Calculated properties

Crystal	Symmetry	Case	Method	Remark	ΔE_sub [eV]
tetragonal Ba4Hf3O10	I4/mmm	Pb-for-Ba substitution (Pb_Ba) (9-fold site), 1 in every 8 substituted	PET-OMAD-S+D3(BJ) (machine-learned potential)	-	4.0
AlB2-type YB2	P6/mmm	Pb-for-Y substitution (Pb_Y), 1 in every 8 substituted	LDA	doubtful: it includes the strain energy of another functional's geometry	3.9
tetragonal CsHS	I4/m	Bi-for-S substitution (Bi_S), 1 in every 8 substituted	HSE06	doubtful: it includes the strain energy of another functional's geometry	3.2
cubic Co21B6Sn2	Fm-3m	Pt-for-Co substitution (Pt_Co) (12-fold site), 1 in every 21 substituted	PBEsol	-	0.1
tetragonal Pb3O4	-	As-for-O substitution (As_O) (site 2 of 2), 1 in every 16 substituted	LDA	doubtful: it includes the strain energy of another functional's geometry	4.4
monoclinic CdSnZnO3	P21/m	Cu-for-Zn substitution (Cu_Zn), 1 in every 4 substituted	LDA	doubtful: it includes the strain energy of another functional's geometry	1.9
Ta5C2N3	Cm	Nb substituting for Ta (site 5 of 5), 1 in 15	PET-OMat-S (machine-learned potential)	-	0.1
MgCd4S3Se2	Cm	Pb substituting for Cd (site 4 of 4), 1 in 16	PBEsol	doubtful: it relaxed to a cell whose proportions differ from the given one's by over 8%	0.9